First-principles data

In3Al2P4As (space group Cm), neutral Al vacancy (site 1 of 2), 30-atom cell, from the pure elements by MACE-MPA-0+D3(BJ) (machine-learned potential) -> formation energy E_f 3.56 eV
PtTe (space group No. 166) by PW91 -> electronic DOS in a window of about ±0.2 eV centered on the Fermi energy 0.469 states/eV per atom, mean Fermi velocity ⟨vF⟩ 8.029 10⁵ m/s
NbNiAl2(100) (space group No. 119), 9.4 Å thick film by DFT-PBEsol -> vacuum work function 4.22 eV
WMoSi4 (space group Cmmm) by DFT-PBE -> lowest q = 0 optical phonon frequency ν_opt (minus sign if imaginary) 171.9 1/cm